DFT results

Y6SeO12 (R-3)
functional: DFT-r2SCAN
Y c-axis RMS displacement at 298 K: 0.064 angstrom
rms displacement of Y perpendicular to c at 298 K: 0.065 angstrom
Se c-axis RMS displacement at 298 K: 0.054 angstrom
rms displacement of Se perpendicular to c at 298 K: 0.054 angstrom
O c-axis RMS displacement at 298 K: 0.074 angstrom
rms displacement of O perpendicular to c at 298 K: 0.076 angstrom

InSbTe3 (P2_1/m, No. 11)
functional: r2SCAN+rVV10
average second-order on-site IFC of In atoms: 68 N/m
average second-order on-site IFC of Sb atoms: 79 N/m
average second-order on-site IFC of Te atoms: 71 N/m

BiTaO4 (bismuth tantalum oxide) (I4_1/a, No. 88)
functional: DFT-r2SCAN
position of the strongest infrared absorption band: 608 1/cm
IR intensity of the most intense mode: 3581 km/mol
total infrared intensity: 7705 km/mol
highest polar LO phonon frequency: 786 1/cm

rhombohedral ErOF, 600 K
functional: DFT-r2SCAN
median mean free path of heat carriers: 8.7 nm
median vg of heat-carrying phonons: 2.8 km s⁻¹
median heat-carrier lifetime: 3.1 ps

Tm2V2O7 pyrochlore
functional: r2SCAN+U
vibrational contribution to the free energy at 50 K: 62 meV/atom
vibrational contribution to the free energy at 100 K: 60 meV/atom
vibrational contribution to the free energy at 200 K: 49 meV/atom
vibrational contribution to the free energy at 298 K: 31 meV/atom
vibrational contribution to the free energy at 600 K: -63 meV/atom
vibrational contribution to the free energy at 1000 K: -243 meV/atom

CaSnN2 (R-3m), at 600 K
functional: DFT-r2SCAN
force from third-order IFCs as % of that from second-order IFCs at classical thermal displacements: 20
percentage contribution of four-phonon processes to the scattering of heat-carrying phonons: 8
percentage contribution of tunneling to thermal conductivity: 4

MgIrF6 (magnesium iridium fluoride) (R-3, No. 148)
functional: DFT-r2SCAN
pressure coefficient of the highest-frequency mode: 0.9 cm-1/GPa
mode gamma of the highest-energy phonon: 0.04
lowest Grüneisen parameter among modes from 50 cm-1 upward: -0.09
elastic bulk modulus: 29 GPa

Sr2TiO4 (strontium titanium oxide) (P2_1/c, No. 14), 300 K
functional: DFT-r2SCAN
force from third-order IFCs as % of that from second-order IFCs at classical thermal displacements: 16
percentage contribution of four-phonon processes to the scattering of heat-carrying phonons: 13
percentage contribution of tunneling to thermal conductivity: 25

V7S8 (vanadium sulfide) (P-1, No. 2)
functional: DFT-r2SCAN
root-mean-square displacement of vanadium atoms along a at 298 K: 0.079 angstrom
√⟨u_b²⟩ of V at 298 K: 0.078 angstrom
V c-axis RMS displacement at 298 K: 0.073 angstrom
root-mean-square displacement of sulfur atoms along a at 298 K: 0.071 angstrom
√⟨u_b²⟩ of S at 298 K: 0.071 angstrom
S c-axis RMS displacement at 298 K: 0.076 angstrom

Zr2Ni2InSb (I-42d)
functional: DFT-r2SCAN
largest longitudinal piezoelectric stress constant: 0.10 C/m²
max. longitudinal piezo coefficient d: 0.7 pC/N
maximum piezoelectric strain constant in shear: 1.3 pC/N
absolute value of the hydrostatic piezoelectric modulus dh: 0.0 pC/N
maximum longitudinal g coefficient: 3.0 mV m/N
highest thickness coupling coefficient k_t²: 0.0 %

LaRhIrO6 (lanthanum rhodium iridium oxide) (P-31c, No. 163), 300 K
functional: DFT-r2SCAN
force from third-order IFCs as % of that from second-order IFCs at classical thermal displacements: 16
percentage contribution of four-phonon processes to the scattering of heat-carrying phonons: 6
percentage contribution of tunneling to thermal conductivity: 5

La3Y13O24 (C2), at 300 K
functional: DFT-r2SCAN
force from third-order IFCs as % of that from second-order IFCs at classical thermal displacements: 15
percentage contribution of four-phonon processes to the scattering of heat-carrying phonons: 2
percentage contribution of tunneling to thermal conductivity: 8

olivine-type CaMnGeO4
functional: r2SCAN+U
root-mean-square displacement of calcium atoms along a at 298 K: 0.076 angstrom
√⟨u_b²⟩ of Ca at 298 K: 0.080 angstrom
Ca c-axis RMS displacement at 298 K: 0.084 angstrom
root-mean-square displacement of manganese atoms along a at 298 K: 0.099 angstrom
√⟨u_b²⟩ of Mn at 298 K: 0.084 angstrom
Mn c-axis RMS displacement at 298 K: 0.080 angstrom

olivine-type NaTbGeO4, 300 K
functional: DFT-r2SCAN
wavenumber below which modes carry 50% of the heat in a polycrystal with 100 nm grains: 67 1/cm
wavenumber below which modes carry 90% of the heat in a polycrystal with 100 nm grains: 176 1/cm

CaAu2F8 (calcium gold fluoride) (I422, No. 97), p-type conduction
functional: HSE06 + SOC
Seebeck coefficient at 900 K and a carrier concentration of 1e+18 cm⁻³: 874 μV/K
Seebeck coefficient at 900 K and a carrier concentration of 1e+19 cm⁻³: 675 μV/K
Seebeck coefficient at 900 K and a carrier concentration of 1e+20 cm⁻³: 477 μV/K
Seebeck coefficient at 900 K and a carrier concentration of 1e+21 cm⁻³: 278 μV/K

Al3BC (P6_3/mmc, No. 194)
functional: r2SCAN + SOC
remark: The undoped crystal's own electrons and holes change the coefficient by 10 μV/K or more up to 10¹⁸ per cm³ at 600 K and up to 10¹⁹ at 900 K, and the second set's often at heavier doping and lower temperature too. Those values hang on the gap, and on giving electrons and holes the same relaxation time. r2SCAN usually makes a gap too narrow. HSE06 gives these bands a gap of 0.99 eV
undoped conductivity σ along lattice vector a divided by scattering time τ at 600 K: 0.015 ×10¹⁸ per Ω m s
undoped conductivity σ along lattice vector a divided by scattering time τ at 900 K: 0.26 ×10¹⁸ per Ω m s
undoped electrical conductivity over relaxation time along the c axis at 600 K: 0.0049 ×10¹⁸ per Ω m s
undoped electrical conductivity over relaxation time along the c axis at 900 K: 0.086 ×10¹⁸ per Ω m s

Ga3AlN4 (gallium aluminum nitride) (Pm, No. 6)
functional: DFT-r2SCAN
ferroelectric switching barrier (upper bound): 501 meV/atom
upper bound on the ideal switching field: 194 MV/cm
excess energy of the non-polar reference phase over the polar crystal: 421 meV/atom

intermetallic LuV6Sn6 (P6/mmm, No. 191)
functional: PBEsol + SOC
Drude plasma energy: 1.8 eV
root-mean-square Fermi velocity: 0.29 ×10⁶ m/s
D(EF) including both spins: 0.26 per eV per atom
λ: 0.25
λtr: 0.35
phonon energy at which the cumulative transport electron-phonon coupling reaches half its total: 5.0 meV

Cs6K3AlSb4 (cesium potassium aluminum antimonide) (P6_3/mmc, No. 194), 300 K
functional: r2SCAN+rVV10
intragrain lattice thermal conductivity along a for a grain size of 100 nm: 0.45 W/m-K
lattice thermal conductivity along the b axis within a single 100 nm grain: 0.45 W/m-K
lattice contribution to the thermal conductivity along c within one grain of size 100 nm: 0.37 W/m-K

InGa2CrS6 (indium gallium chromium sulfide) (C2/c, No. 15)
functional: DFT-r2SCAN
vibrational contribution to the free energy at 50 K: 41 meV/atom
vibrational contribution to the free energy at 100 K: 38 meV/atom
vibrational contribution to the free energy at 200 K: 23 meV/atom
vibrational contribution to the free energy at 298 K: -2 meV/atom
vibrational contribution to the free energy at 600 K: -119 meV/atom
vibrational contribution to the free energy at 1000 K: -333 meV/atom

Ta3B4 (tantalum boride) (Immm, No. 71)
functional: DFT-r2SCAN
percent a-axis strain at 1% volumetric strain: 0.31
axial strain εb (%) at a volume strain of 1%: 0.36
percent c-axis strain at 1% volumetric strain: 0.32

InN (F-43m), electrons
functional: HSE06 + SOC
Seebeck coefficient at 600 K and a carrier concentration of 1e+18 cm⁻³: -222 μV/K
Seebeck coefficient at 600 K and a carrier concentration of 1e+19 cm⁻³: -89 μV/K

MnAsSe4 (C2/m, No. 12)
functional: r2SCAN+rVV10
average vibrational frequency of the manganese atoms: 223 1/cm
average vibrational frequency of the arsenic atoms: 151 1/cm
average vibrational frequency of the selenium atoms: 140 1/cm

Tl2SiS3 (P-1, No. 2), p-type conduction
functional: r2SCAN + SOC
Seebeck coefficient at 900 K and a carrier concentration of 1e+18 cm⁻³: 727 μV/K
Seebeck coefficient at 900 K and a carrier concentration of 1e+19 cm⁻³: 529 μV/K
Seebeck coefficient at 900 K and a carrier concentration of 1e+20 cm⁻³: 332 μV/K
Seebeck coefficient at 900 K and a carrier concentration of 1e+21 cm⁻³: 143 μV/K